tetragonal LaGa6 (P4/nbm) (at the r2SCAN equilibrium geometry) was studied in LAK + Boltzmann transport with a constant relaxation time (remark: the same calculation in r2SCAN missed its lab check on Hall coefficients for a constant mean free path; so anisotropic that a polycrystal's value can lie far from the mean), where its initial slope dρ_H/dB of the ordinary Hall resistivity for B ∥ a at 295 K (negative if electron-like) equals -11.2 ×10⁻¹⁰ m³/C, its ordinary Hall resistivity per unit field ρH/B at 295 K for weak B along c (negative for electron-like conduction) equals -3.58 ×10⁻¹⁰ m³/C and its 295 K ordinary Hall coeff. (low field, avg. over directions, − for electrons, + for holes) equals -8.65 ×10⁻¹⁰ m³/C.
Zr(NMe2)4 adsorbed on hydroxylated anatase TiO2(001), with 4.7 terminal OH per nm² (molecularly adsorbed at 0.78 per nm²) was studied in r²SCAN+rVV10 (remark: the real surface's reconstruction is left out; at best metastable, as a reacted form is lower in r2SCAN+rVV10), where its surface deformation energy equals 2.00 eV, its adsorbate preparation energy equals 1.65 eV, its interaction energy between the distorted adsorbate and distorted surface equals -5.77 eV and its non-local van der Waals contribution to the adsorption energy equals -1.13 eV.
Within r²SCAN+rVV10 with HSE06 band edges, the point defect As_Se in triclinic ordered GeSe0.75S0.25 (P-1) (chemically ordered alloy, 2i site, 3 Ge neighbors, mean bond length 2.57 Å) (remark: may be too deep; only probably shallow; this method missed its lab check) is found to have an E(0/-1) - E_VBM of 0.06 eV and an E_CBM - E(0/-1) of 1.40 eV.
Within HSE06, Cr on Cd's site in wurtzite CdS (P63mc) (with the pure elements as reservoirs) (remark: a hybrid suits this metal reservoir poorly; not checked against measurements) is found to have a formation energy (EF = Eg/2) of 0.13 eV, a ground-state defect charge for EF − EV = Eg/2 of 0.00 e, an E_f(q = +2, EF = E_VBM) of -0.73 eV, an E_f(q = +1, EF = E_VBM) of -0.70 eV and an E_f(q = 0, EF = E_VBM) of 0.13 eV.
Within r2SCAN, the N_O defect in a-In-Ga-Zn-O with a cation ratio of In:Ga:Zn = 1:1:2 (charge 0, with N bonded to Zn at 2.03 Å, Zn at 2.10 Å, In at 2.22 Å, In at 2.27 Å) (remark: a learned potential made the glass) is found to have a QTAIM charge of that N atom of -1.18 e.
Within DD-RSH-CAM, the point defect Ta_i in α-Si3N4 (remark: a lower state may be missing; a further charge may be stable; the carriers may be the host's own; a charge may not be stable; this method missed its lab check) is found to have a most positive thermodynamically stable charge state of 4 e and a minimum stable charge q_min of -5 e.
Within RPBE, Mo5Si3 (I4/mcm) (remark: not checked against measurements) is found to have a Schottky defect formation energy per formula unit, non-interacting defects of 8.96 eV, an antisite pair formation energy (non-interacting defects) of 2.59 eV, an E_f(V_Mo + Mo_i) at infinite separation of 6.73 eV and an E_f(V_Si + Si_i) at infinite separation of 6.01 eV.
The point defect O_i in 4H-SiC (4H phase, neutral defects at a density of 1×10^20 cm^-3, orientationally averaged) was studied in r²SCAN + T-matrix and Boltzmann transport (remark: this method missed its lab check; rough, as an atom is too loosely held to be harmonic; its structure depends on the supercell's size), where its κ_lat at 300 K with defect-induced IFC changes alone (defect mass set to zero) equals 278 W/m-K.
cubic TiN (Fm-3m) ([1-10] shear on (110) at fixed hydrostatic p = 4 GPa, other σij relaxed, σ and ε taken with respect to the unsheared state at p) was studied in PBEsol (remark: past the first instability in r2SCAN), where its shear stress (true) at 14% applied shear strain equals 31.5 GPa, its shear stress (true) at 17.5% applied shear strain equals 34.3 GPa, its shear stress (true) at 21% applied shear strain equals 34.9 GPa, its shear stress (true) at 24.5% applied shear strain equals 34.2 GPa and its shear stress (true) at 28% applied shear strain equals 32.7 GPa.
Within B2GP-PLYP-D3(BJ)//ωB97X-D3(BJ), gaseous HfCl4(NH3) (name: amminetetrachlorohafnium) (remark: not checked against measurements) is found to have an ionisation energy (vertical) of 11.09 eV, an AIE of 10.02 eV, a vertical electron affinity of 0.11 eV, an AEA of 0.66 eV and a first VDE of the corresponding monoanion of 1.53 eV.
The point defect Ar_i in cubic MgO (Fm-3m) was studied in G₀W₀@r²SCAN + r²SCAN relaxation energies (remark: the carriers may be the host's own; a lower state may be missing; the host's gap may be too narrow; the carriers probably lie mostly on the host's atoms; the guest may have taken a host atom's site; not converged with the cell's size; not checked against measurements), where its E(+2/0) - E_VBM equals 4.08 eV.
An In atom (bonded to 6 O at 2.04 to 2.62 Å) in amorphous multicomponent oxide with In, Ga and Zn cations in a mole ratio of 1:3:2 (non-defective cell, melt-quench realization 5) was studied in HSE06 on r²SCAN geometries (remark: such values missed their lab check, which had only other elements; a learned potential made the glass), where its nuclear quadrupole interaction constant C_Q(¹¹⁵In) equals -239 MHz.
As on the Si site at the (114)[1-10] symmetric tilt grain boundary in C11b WSi2 (on a Si site at a distance of 3.5 Å from the grain boundary plane, 1 solute atom per 0.82 nm² of boundary) was studied in r2SCAN (remark: not checked against measurements), where its solute segregation energy, referenced to a substitutional site in bulk WSi2 (negative values favour segregation) equals -0.25 eV.
gaseous CrCp2 (name: bis(cyclopentadienyl)chromium) was studied in B2GP-PLYP-D3(BJ)//ωB97X-D3(BJ) (remark: this method's mean absolute error is over its lab check's limit), where its AIE equals 5.36 eV.
Within r²SCAN-D4//ωB97X-D3(BJ), the gas-phase dissociative electron attachment e⁻ + PtHMe3 → PtHMe2 + CH3⁻ (remark: not checked against measurements) is found to have a thermodynamic threshold energy at 0 K of 1.80 eV.
Within rev-vdW-DF2//r²SCAN+rVV10, the reaction O-H* + O-Zr(C5H5)(NMe2)2* → (O)2Zr(C5H5)(NMe2)* + HNMe2 (later ligand exchange; following O-H* + ZrCp(NMe2)3 → O-Zr(C5H5)(NMe2)2* + HNMe2; the grafted Zr is bonded to one O of the surface) on OH-covered a-SiO2 with 4.1 OH nm⁻² (cell cross-section 1.45 nm² parallel to the surface) (remark: not checked against measurements; one patch of a glass that a learned potential made) is found to have an energy change of reaction, final state = separated products of 0.14 eV, an energy of reaction to the adsorbed products (desorption not included) of -0.36 eV and an energy cost of desorbing the gaseous product from the surface of 0.50 eV.